* cubic ZrCu2Zn in Fm-3m, #225: r2SCAN meta-GGA rigidity modulus 50 GPa, Young's modulus (Y) 134 GPa
* monoclinic Li2SnS3 in Cc, #9: r2SCAN meta-GGA rigidity modulus 16 GPa, Young's modulus (Y) 41 GPa